Relaxed structures from a DFT study of these cases:
- an As vacancy with added H near the interface of Al2O3 on cation-terminated In0.5Ga0.5As(001)
- an As vacancy near the interface of Al2O3 on cation-terminated In0.5Ga0.5As(001)

They can include metastable forms and reference structures, such as a clean host or a free molecule. Learned potentials proposed many of the starting structures, and made any amorphous part.

A periodic cell (Al58As47Ga28H3In28O98, charge +2), relaxed in r2SCAN:
262
Lattice="11.849 0 0 0 11.7451 0 0.4268 0.5867 31.418" pbc="T T T"
In 0.475 0.125 0.049
In 6.543 5.641 0.009
Ga 9.11 3.151 0.099
O 7.896 10.618 0.14
Ga 2.67 3.331 0.228
In 11.458 6.616 0.273
In 6.15 0.082 0.458
Ga 8.998 9.295 0.844
Ga 2.921 9.184 0.852
As 4.402 4.761 1.503
As 7.667 1.832 1.658
As 10.275 4.729 1.658
As 7.555 7.483 1.731
As 1.703 1.68 1.813
As 1.568 7.485 1.835
As 10.57 10.805 1.877
As 4.436 10.646 1.998
In 0.074 3.235 3.091
In 5.944 3.294 3.057
Ga 9.044 0.39 3.206
Ga 3.137 6.103 3.167
Ga 8.904 6.094 3.224
In 6.022 8.98 3.253
In 0.105 9.144 3.299
Ga 3.03 0.371 3.378
As 1.721 4.652 4.603
As 7.662 10.556 4.596
As 4.487 1.823 4.7
As 10.335 1.865 4.697
As 7.547 4.647 4.68
As 4.364 7.614 4.716
As 10.319 7.598 4.653
As 1.707 10.576 4.785
In 6.071 0.267 6.086
In 11.91 0.345 6.138
Ga 3.066 3.245 6.119
In 0.13 6.147 6.057
In 6.004 6.156 6.138
Ga 8.983 9.099 6.093
Ga 8.949 3.248 6.158
Ga 3.059 9.106 6.192
As 7.616 1.745 7.619
As 1.702 1.797 7.606
As 4.416 4.685 7.618
As 10.37 4.715 7.579
As 1.679 7.61 7.603
As 7.608 7.655 7.587
As 4.453 10.588 7.596
As 10.319 10.578 7.584
Ga 3.075 0.312 9.022
Ga 3.088 6.185 9.028
Ga 8.994 6.176 8.996
In 11.94 9.126 9.012
Ga 8.981 0.288 9.067
In 6.02 3.218 9.07
In 11.937 3.243 9.071
In 6.013 9.111 9.065
As 4.42 1.75 10.545
As 7.663 4.711 10.492
As 4.425 7.609 10.522
As 10.32 7.675 10.512
As 1.696 10.59 10.455
As 7.613 10.563 10.544
As 10.357 1.752 10.553
As 1.742 4.731 10.56
In 11.749 5.989 11.839
Ga 2.926 9.012 11.875
In 6.011 0.27 12.01
In 11.977 0.263 11.973
Ga 3.025 3.176 11.991
Ga 8.987 3.244 11.979
In 6.105 6.201 11.953
Ga 8.911 9.062 12.004
H 1.892 8.124 12.721
As 4.332 10.44 13.307
As 4.565 4.59 13.354
As 10.301 10.54 13.399
As 1.657 1.772 13.478
As 7.644 1.79 13.455
As 7.619 7.611 13.545
As 10.331 4.682 13.587
Ga 3.054 11.933 14.733
Ga 8.985 0.297 14.889
In 5.972 9.166 14.868
In 6.019 3.117 15.033
In 11.816 3.068 15.036
Ga 8.992 6.178 15.074
Ga 3.582 5.745 15.169
In 11.402 9.218 15.314
As 1.593 10.588 16.206
As 4.584 1.296 16.304
As 1.988 4.35 16.266
As 7.463 10.763 16.301
As 4.52 7.572 16.434
As 7.687 4.526 16.509
As 10.389 1.49 16.569
As 10.363 7.367 16.774
Ga 8.757 9.116 17.504
Ga 2.85 9.01 17.55
Ga 3.202 2.619 17.695
In 6.515 6.43 17.808
Ga 8.913 2.809 18.037
In 0.511 0.357 18.116
O 1.49 7.833 18.208
In 6.155 0.353 18.348
In 1.64 5.772 18.28
O 7.378 8.186 18.416
O 1.648 2.075 18.629
O 4.358 3.358 18.945
O 7.879 1.505 18.953
H 9.672 3.721 19.026
O 3.057 10.055 18.984
O 8.739 10.202 19.119
O 3.373 6.022 19.54
O 4.37 0.762 19.594
O 5.829 10.349 19.722
O 0.804 4.641 19.814
Al 4.638 4.831 19.818
O 6.07 5.875 19.793
Al 0.918 8.396 19.753
Al 7.262 9.328 19.795
O 11.282 9.275 19.83
O 11.678 11.719 20.017
Al 1.193 2.932 20.12
Al 4.095 10.823 20.136
Al 10.144 10.694 20.157
Al 4.433 2.258 20.631
O 11.898 7.098 20.678
Al 8.038 1.504 20.784
O 11.487 2.525 20.816
O 6.314 2.248 20.915
O 2.3 8.356 20.879
O 9.6 0.543 21.125
O 2.651 2.938 21.109
Al 3.147 6.868 21.07
O 7.211 8.237 21.219
Al 0.488 5.55 21.293
O 4.78 4.052 21.397
Al 6.248 6.731 21.381
O 8.595 3.133 21.52
Al 10.896 8.439 21.474
O 9.51 9.672 21.51
Al 11.44 0.874 21.677
O 3.236 10.647 21.779
O 7.37 11.945 21.935
Al 10.322 3.315 21.953
Al 6.777 3.703 21.955
O 2.173 5.679 21.993
O 4.607 6.948 21.986
O 4.347 1.203 22.193
O 10.952 4.96 22.216
O 1.281 0.948 22.392
O 6.961 5.46 22.38
Al 2.173 9.299 22.412
Al 3.099 4.092 22.466
O 9.838 7.447 22.512
O 0.344 9.149 22.502
Al 8.429 8.617 22.572
Al 6.018 1.086 22.66
Al 8.999 11.49 22.829
Al 2.901 12.108 22.835
O 10.877 11.481 23.066
O 11.045 2.336 23.241
O 6.546 2.705 23.39
Al 10.268 6.067 23.511
O 1.616 3.778 23.602
O 2.88 8.109 23.578
O 4.182 4.762 23.722
O 8.531 10.005 23.749
Al 1.083 2.078 23.809
Al 3.811 6.569 23.862
O 7.586 7.718 23.88
Al 11.852 10.289 23.851
O 8.856 1.195 23.95
O 1.845 10.372 24.044
Al 7.253 6.019 24.088
O 8.95 5.204 24.254
O 6.197 0.466 24.403
O 2.825 1.316 24.362
O 11.765 6.388 24.422
Al 7.358 1.784 24.639
Al 1.189 5.133 24.74
O 5.31 6.829 24.738
Al 10.335 1.684 24.901
Al 2.428 8.992 25.062
O 12.115 1.452 25.234
O 2.637 5.976 25.249
Al 8.177 8.956 25.158
O 11.043 9.579 25.237
Al 5.066 4.61 25.258
O 6.815 4.783 25.269
O 6.368 9.557 25.43
O 9.491 7.582 25.564
Al 8.561 4.151 25.72
Al 11.42 7.798 25.711
O 10.265 3.372 25.769
Al 3.708 1.456 25.901
Al 5.418 8.167 25.917
Al 6.091 11.231 25.882
O 4.655 3.005 25.982
O 7.856 2.534 26.098
O 1.268 8.334 26.184
O 3.744 8.763 26.185
O 9.763 0.507 26.272
O 1.059 4.315 26.31
O 4.581 11.8 26.559
O 8.612 9.71 26.738
Al 10.301 10.521 26.717
Al 0.751 1.059 26.853
O 4.55 5.352 26.898
Al 2.641 5.113 27.034
O 11.167 6.58 27.047
O 2.407 1.496 27.135
Al 11.435 3.68 27.093
Al 9.401 6.659 27.068
O 6.612 7.466 27.081
O 12.108 11.184 27.066
O 6.958 12.067 27.22
O 8.759 5.042 27.265
Al 8.48 1.274 27.38
Al 2.617 8.114 27.576
Al 4.878 3.662 27.754
O 11.561 2.084 27.871
O 1.94 6.471 27.976
Al 5.627 6.329 28.119
Al 7.653 8.831 28.068
O 3.123 3.817 28.217
O 10.841 9.453 28.219
Al 12.132 6.22 28.45
O 4.195 7.573 28.369
Al 5.429 12.113 28.375
O 4.93 2.097 28.493
O 6.296 4.611 28.47
O 8.888 7.461 28.486
O 6.08 9.707 28.454
O 8.848 2.661 28.559
Al 12.224 10.427 28.626
Al 8.043 4.216 28.727
O 11.769 4.509 28.686
O 1.974 9.533 28.675
Al 3.096 1.958 28.77
O 9.25 12.039 28.816
Al 10.549 1.438 29.227
O 3.724 11.908 29.16
Al 5.2 8.562 29.428
Al 10.017 8.478 29.475
O 8.456 9.494 29.556
O 6.19 7.109 29.74
O 11.455 7.19 29.685
O 11.756 11.792 29.716
Al 3.031 10.473 29.759
Al 8.09 11.156 29.798
O 6.534 12.027 29.842
O 1.735 2.149 29.927
Al 0.648 3.553 30.024
O 8.34 4.755 30.439
O 10.904 2.695 30.577
O 4.179 9.372 30.581
H 4.148 3.285 30.683
O 1.496 4.674 31.07
O 10.492 8.825 31.192
O 2.136 10.777 31.242

A periodic cell (Al58As47Ga28H3In28O98, charge +1, net moment 1 μB), relaxed in r2SCAN:
262
Lattice="11.849 0 0 0 11.7451 0 0.4268 0.5867 31.418" pbc="T T T"
In 6.54 5.653 0.018
In 0.477 0.133 0.06
Ga 9.108 3.161 0.102
O 7.897 10.626 0.141
Ga 2.674 3.341 0.242
In 11.452 6.634 0.281
In 6.152 0.092 0.465
Ga 2.923 9.197 0.858
Ga 8.997 9.305 0.855
As 4.402 4.776 1.515
As 7.666 1.846 1.667
As 10.273 4.741 1.663
As 7.552 7.497 1.742
As 1.7 1.694 1.825
As 1.566 7.506 1.847
As 10.569 10.816 1.886
As 4.436 10.66 2.007
In 0.074 3.254 3.112
In 5.947 3.313 3.079
Ga 9.048 0.407 3.223
Ga 3.138 6.123 3.187
Ga 8.904 6.111 3.241
In 6.021 8.995 3.275
In 0.11 9.169 3.325
Ga 3.029 0.386 3.396
As 1.722 4.674 4.618
As 7.665 10.574 4.609
As 4.484 1.842 4.715
As 10.336 1.884 4.716
As 7.546 4.672 4.703
As 4.366 7.63 4.74
As 10.326 7.612 4.665
As 1.703 10.607 4.815
In 6.073 0.288 6.104
Ga 3.065 3.269 6.144
In 0.136 6.171 6.092
Ga 8.991 9.117 6.112
In 11.919 0.389 6.19
Ga 8.955 3.274 6.184
In 6.008 6.18 6.186
Ga 3.05 9.119 6.222
As 7.616 1.769 7.632
As 4.403 4.707 7.649
As 10.38 4.733 7.607
As 1.68 7.627 7.641
As 7.645 7.667 7.616
As 4.449 10.614 7.605
As 10.323 10.597 7.598
As 1.688 1.871 7.656
Ga 3.072 0.356 9.028
Ga 8.985 0.313 9.082
In 6.019 3.241 9.094
Ga 3.048 6.163 9.1
Ga 9.044 6.197 9.063
In 6.029 9.134 9.058
In 11.908 9.122 9.054
In 11.953 3.345 9.18
As 1.694 10.622 10.435
As 7.674 4.722 10.509
As 4.463 7.609 10.5
As 7.601 10.596 10.543
As 4.402 1.789 10.563
As 10.369 1.767 10.563
As 10.377 7.65 10.601
As 1.647 4.881 10.719
Ga 2.985 9.058 11.808
In 6.01 0.307 12.023
In 11.968 0.259 11.993
Ga 2.985 3.237 11.987
Ga 9.021 3.272 11.995
In 6.121 6.215 11.979
Ga 8.929 9.09 11.972
In 12.012 6.466 12.339
H 1.919 8.125 12.601
As 4.347 10.447 13.3
As 4.568 4.593 13.36
As 10.32 10.505 13.413
As 1.662 1.774 13.482
As 7.68 1.786 13.461
As 7.659 7.611 13.548
As 10.37 4.713 13.554
Ga 3.013 11.884 14.739
In 5.981 9.143 14.846
Ga 9.017 12.006 14.899
In 6.002 3.077 15.018
In 11.785 3.069 15.012
In 11.55 8.812 14.978
Ga 9.005 6.104 15.083
Ga 3.559 5.751 15.162
As 1.503 10.48 16.094
As 4.563 1.259 16.292
As 1.984 4.322 16.255
As 7.473 10.732 16.291
As 4.509 7.577 16.427
As 7.654 4.482 16.506
As 10.399 1.477 16.57
As 10.36 7.319 16.765
Ga 2.817 9.033 17.505
Ga 8.781 9.08 17.473
Ga 3.193 2.601 17.676
In 6.502 6.409 17.78
Ga 8.902 2.789 18.018
In 0.526 12.037 18.066
O 1.499 7.82 18.199
In 1.623 5.762 18.252
In 6.153 12.067 18.313
O 7.388 8.151 18.392
O 1.65 2.027 18.618
O 7.869 1.481 18.944
O 4.351 3.332 18.939
H 9.65 3.694 19.027
O 2.974 10.082 18.961
O 8.733 10.17 19.109
O 3.364 6 19.527
O 4.384 0.738 19.594
Al 0.936 8.396 19.738
O 5.793 10.292 19.685
O 0.806 4.617 19.797
Al 4.633 4.813 19.799
O 6.061 5.861 19.78
Al 7.247 9.295 19.756
O 11.287 9.254 19.824
O 11.673 11.697 19.984
Al 1.194 2.905 20.096
Al 10.14 10.669 20.132
Al 4.069 10.801 20.104
Al 4.432 2.242 20.613
O 11.921 7.088 20.673
Al 8.037 1.489 20.765
O 11.493 2.502 20.814
O 6.315 2.238 20.912
O 2.317 8.349 20.872
O 9.602 0.528 21.11
O 2.646 2.921 21.098
Al 3.149 6.85 21.05
O 7.214 8.223 21.203
Al 0.497 5.531 21.271
O 4.776 4.043 21.384
Al 6.246 6.718 21.361
O 8.599 3.117 21.512
Al 10.907 8.425 21.461
O 9.523 9.663 21.507
Al 11.449 0.839 21.633
O 3.232 10.643 21.767
Al 10.328 3.296 21.943
Al 6.782 3.694 21.941
O 7.372 11.936 21.927
O 2.178 5.666 21.984
O 4.606 6.937 21.977
O 4.347 1.205 22.191
O 10.958 4.947 22.198
O 1.276 0.935 22.382
O 6.965 5.452 22.366
Al 2.179 9.29 22.403
Al 3.105 4.077 22.451
O 9.843 7.433 22.499
O 0.351 9.137 22.497
Al 6.021 1.085 22.645
Al 8.433 8.608 22.553
Al 9.006 11.479 22.81
Al 2.902 12.107 22.821
O 10.885 11.476 23.049
O 11.046 2.35 23.254
O 6.553 2.703 23.381
Al 10.277 6.05 23.488
O 1.621 3.768 23.596
O 2.884 8.103 23.574
O 4.184 4.755 23.711
O 8.533 9.997 23.736
Al 1.069 2.072 23.793
Al 3.813 6.562 23.84
Al 11.856 10.283 23.839
O 8.864 1.181 23.943
O 7.588 7.712 23.869
O 1.845 10.363 24.041
Al 7.265 6.011 24.07
O 8.957 5.198 24.245
O 6.201 0.464 24.395
O 2.821 1.308 24.354
O 11.763 6.378 24.417
Al 7.367 1.777 24.624
Al 1.192 5.123 24.729
O 5.304 6.823 24.731
Al 10.336 1.687 24.898
Al 2.427 8.983 25.055
Al 8.178 8.954 25.145
O 12.115 1.446 25.229
O 2.638 5.968 25.24
O 11.045 9.578 25.23
Al 5.065 4.621 25.251
O 6.817 4.787 25.261
O 6.367 9.556 25.422
O 9.489 7.584 25.563
Al 8.561 4.152 25.716
Al 11.418 7.792 25.702
O 10.264 3.373 25.776
Al 3.707 1.46 25.89
Al 5.416 8.164 25.905
Al 6.094 11.234 25.876
O 4.651 3.014 25.976
O 7.858 2.532 26.083
O 1.266 8.33 26.18
O 3.743 8.759 26.183
O 9.764 0.51 26.274
O 1.057 4.315 26.305
O 4.584 11.807 26.551
O 8.61 9.713 26.727
Al 10.302 10.521 26.708
Al 0.753 1.059 26.847
O 4.548 5.359 26.895
Al 2.638 5.115 27.025
O 11.164 6.582 27.047
O 2.409 1.498 27.129
Al 11.437 3.681 27.093
Al 9.398 6.664 27.067
O 6.603 7.472 27.079
O 12.11 11.184 27.064
O 6.961 12.067 27.218
O 8.751 5.05 27.26
Al 8.48 1.282 27.379
Al 2.616 8.115 27.575
Al 4.875 3.667 27.747
O 11.564 2.084 27.869
O 1.936 6.472 27.971
Al 5.621 6.336 28.121
Al 7.647 8.841 28.06
O 3.12 3.82 28.211
O 10.838 9.459 28.216
O 4.188 7.576 28.377
O 6.073 9.713 28.448
Al 5.431 12.116 28.372
O 4.929 2.101 28.487
O 8.831 2.672 28.55
O 6.289 4.619 28.469
Al 12.129 6.225 28.452
O 8.884 7.47 28.483
Al 12.224 10.429 28.625
Al 8.036 4.226 28.727
O 11.771 4.512 28.685
O 1.973 9.535 28.675
Al 3.095 1.961 28.765
O 9.252 12.053 28.823
Al 10.565 1.432 29.232
O 3.724 11.91 29.153
Al 5.198 8.569 29.429
Al 10.011 8.487 29.474
O 8.45 9.506 29.546
O 6.19 7.118 29.741
O 11.453 7.199 29.687
O 11.762 11.791 29.718
Al 3.031 10.479 29.76
Al 8.091 11.168 29.801
O 6.532 12.033 29.843
O 1.735 2.151 29.923
Al 0.652 3.557 30.026
O 8.339 4.766 30.437
O 10.905 2.699 30.573
O 4.18 9.38 30.583
H 4.145 3.293 30.688
O 1.501 4.678 31.069
O 10.485 8.838 31.189
O 2.14 10.788 31.243

A periodic cell (Al58As47Ga28H3In28O98), relaxed in r2SCAN:
262
Lattice="11.849 0 0 0 11.7451 0 0.4268 0.5867 31.418" pbc="T T T"
In 6.533 5.64 0.027
In 0.47 0.127 0.062
Ga 9.105 3.149 0.108
O 7.877 10.606 0.135
Ga 2.666 3.333 0.254
In 11.433 6.63 0.285
In 6.14 0.084 0.457
Ga 2.92 9.198 0.867
Ga 8.982 9.296 0.857
As 4.384 4.776 1.534
As 7.648 1.841 1.67
As 10.255 4.741 1.676
As 1.679 1.695 1.837
As 7.535 7.496 1.755
As 1.544 7.515 1.852
As 10.549 10.812 1.891
As 4.425 10.669 2.019
In 0.057 3.257 3.134
In 5.931 3.31 3.098
Ga 9.03 0.407 3.235
Ga 3.105 6.13 3.201
Ga 8.883 6.114 3.261
In 6.007 9.002 3.292
In 0.089 9.173 3.345
Ga 3.011 0.393 3.413
As 1.691 4.687 4.646
As 7.639 10.589 4.632
As 4.458 1.852 4.742
As 10.31 1.891 4.731
As 7.518 4.68 4.724
As 4.33 7.647 4.745
As 10.299 7.621 4.689
As 1.676 10.624 4.834
In 6.048 0.302 6.142
In 0.093 6.172 6.134
Ga 8.964 9.133 6.139
In 11.894 0.407 6.222
Ga 3.04 3.287 6.18
Ga 8.934 3.284 6.21
In 5.954 6.187 6.197
Ga 3.024 9.141 6.243
As 7.588 7.677 7.614
As 4.412 10.631 7.647
As 10.305 10.609 7.627
As 7.591 1.79 7.66
As 1.64 1.91 7.695
As 4.364 4.732 7.694
As 10.333 4.743 7.653
As 1.652 7.649 7.657
Ga 8.968 0.332 9.111
Ga 3.044 0.41 9.059
In 5.995 3.264 9.135
Ga 2.965 6.175 9.147
Ga 8.966 6.217 9.091
In 11.854 9.089 9.092
In 6.017 9.151 9.092
In 11.936 3.405 9.265
As 1.606 10.672 10.469
As 4.362 1.837 10.603
As 10.347 1.783 10.59
As 7.618 4.747 10.57
As 4.455 7.575 10.562
As 10.304 7.632 10.6
As 7.573 10.629 10.57
As 1.583 4.972 10.818
Ga 3.31 9.408 11.594
In 6.034 0.398 12.045
Ga 9.004 3.287 12.037
Ga 8.933 9.127 11.99
In 11.906 0.315 12.116
Ga 2.994 3.34 12.052
In 6.076 6.166 12.151
In 11.916 6.617 12.486
As 4.42 10.521 13.39
As 1.663 1.843 13.504
As 7.66 1.835 13.513
As 4.457 4.657 13.549
As 10.398 4.688 13.548
As 10.312 10.492 13.49
As 7.71 7.61 13.589
H 2.358 7.162 14.269
In 11.801 8.619 14.664
Ga 2.996 11.966 14.77
Ga 9.018 0.288 14.899
In 6.014 9.091 14.916
In 5.962 3.137 15.047
In 11.941 3.245 15.119
Ga 9.027 6.01 15.105
Ga 3.18 6.102 15.07
As 1.51 10.477 16.029
As 4.476 1.389 16.333
As 7.483 10.751 16.298
As 10.405 1.569 16.494
As 1.825 4.668 16.518
As 4.589 7.552 16.484
As 7.65 4.483 16.55
As 10.418 7.409 16.652
Ga 2.895 9.024 17.372
Ga 8.81 9.102 17.48
Ga 3.081 2.849 17.638
In 6.503 6.406 17.832
In 0.459 0.376 17.957
Ga 8.909 2.785 18.014
O 1.557 7.958 18.153
In 6.108 0.355 18.277
In 0.514 6.152 18.291
O 7.472 8.125 18.404
O 1.637 2.03 18.577
O 7.87 1.468 18.924
O 4.36 3.293 18.937
H 9.674 3.672 19.031
O 2.799 10.039 19.04
O 8.773 10.17 19.1
O 3.403 5.991 19.498
O 4.371 0.672 19.598
Al 1.377 8.963 19.568
O 5.746 10.206 19.647
O 0.754 4.576 19.749
Al 7.261 9.276 19.749
Al 4.608 4.806 19.775
O 6.106 5.792 19.806
O 11.527 9.307 19.821
O 11.679 11.737 19.912
Al 1.176 2.901 20.05
Al 10.217 10.617 20.109
Al 4.055 10.756 20.116
O 11.827 6.926 20.459
Al 4.407 2.218 20.572
Al 8.046 1.453 20.743
O 11.495 2.467 20.818
O 6.308 2.183 20.897
O 2.31 8.307 20.923
Al 3.132 6.79 20.977
O 9.61 0.465 21.105
O 2.628 2.899 21.073
Al 0.499 5.474 21.229
O 7.225 8.192 21.191
Al 11.04 8.309 21.32
O 4.782 3.999 21.369
Al 6.231 6.695 21.362
O 9.62 9.507 21.387
O 8.602 3.074 21.497
Al 11.463 0.806 21.601
O 3.22 10.6 21.776
Al 10.331 3.256 21.939
Al 6.743 3.671 21.903
O 7.381 11.907 21.918
O 2.16 5.637 21.975
O 4.581 6.912 21.977
O 4.339 1.178 22.172
O 10.998 4.882 22.22
O 1.279 0.899 22.375
Al 3.105 4.053 22.424
O 6.963 5.419 22.36
Al 2.19 9.227 22.45
O 9.93 7.366 22.462
Al 8.53 8.532 22.486
O 0.372 9.025 22.508
Al 6.02 1.071 22.607
Al 9.016 11.478 22.802
Al 2.904 12.083 22.811
O 10.899 11.417 23.008
O 11.043 2.31 23.26
O 6.557 2.68 23.356
Al 10.321 6 23.475
O 1.64 3.725 23.6
O 2.91 8.08 23.622
O 4.19 4.733 23.688
O 8.589 9.944 23.658
Al 1.066 2.038 23.781
Al 3.836 6.54 23.787
O 7.633 7.671 23.827
Al 11.839 10.201 23.802
O 8.872 1.147 23.951
Al 7.316 5.969 24.04
O 1.825 10.314 24.05
O 8.988 5.158 24.237
O 2.826 1.266 24.351
O 11.784 6.338 24.438
O 6.205 12.189 24.376
Al 7.365 1.762 24.601
Al 1.217 5.084 24.722
O 5.303 6.79 24.732
Al 10.344 1.669 24.903
Al 8.202 8.926 25.09
Al 2.43 8.961 25.085
O 12.121 1.431 25.233
Al 5.066 4.653 25.24
O 2.662 5.923 25.247
O 11.051 9.541 25.229
O 6.831 4.776 25.251
O 6.378 9.531 25.386
O 9.496 7.554 25.556
Al 8.565 4.129 25.714
Al 11.428 7.752 25.698
O 10.264 3.346 25.789
Al 3.717 1.456 25.877
Al 5.419 8.143 25.885
Al 6.102 11.212 25.855
O 4.649 3.024 25.965
O 7.858 2.506 26.069
O 1.271 8.3 26.205
O 3.753 8.744 26.211
O 1.062 4.291 26.31
O 9.775 12.232 26.278
O 4.597 11.799 26.54
O 8.612 9.691 26.689
Al 10.312 10.493 26.692
Al 0.764 1.039 26.844
O 4.557 5.357 26.911
Al 2.643 5.1 27.019
O 2.419 1.487 27.122
Al 11.445 3.66 27.094
Al 9.398 6.644 27.061
O 11.163 6.561 27.057
O 6.586 7.467 27.086
O 12.121 11.164 27.065
O 6.97 12.039 27.209
O 8.749 5.032 27.259
Al 8.483 1.263 27.369
Al 2.619 8.092 27.596
Al 4.882 3.659 27.736
O 11.574 2.063 27.874
O 1.938 6.447 27.984
Al 7.642 8.834 28.031
Al 5.616 6.328 28.135
O 3.128 3.807 28.213
O 10.833 9.449 28.216
O 4.179 7.56 28.417
O 6.066 9.71 28.442
Al 5.431 12.097 28.353
O 4.937 2.087 28.471
O 8.832 2.658 28.542
O 6.292 4.608 28.48
Al 12.129 6.206 28.458
O 8.877 7.46 28.469
Al 12.221 10.415 28.627
Al 8.037 4.212 28.725
O 11.768 4.493 28.69
O 1.97 9.519 28.694
Al 3.101 1.953 28.756
O 9.246 12.044 28.828
O 3.725 11.899 29.144
Al 10.561 1.419 29.228
Al 5.203 8.567 29.437
Al 9.998 8.475 29.464
O 8.441 9.498 29.522
O 11.446 7.185 29.689
O 11.757 11.776 29.724
O 6.197 7.114 29.752
Al 3.033 10.473 29.764
Al 8.079 11.156 29.792
O 6.525 12.026 29.837
O 1.741 2.136 29.923
Al 0.653 3.539 30.025
O 8.339 4.752 30.439
O 10.903 2.684 30.577
O 4.189 9.385 30.596
H 4.142 3.281 30.708
O 1.494 4.663 31.073
O 10.461 8.826 31.185
O 2.144 10.791 31.248
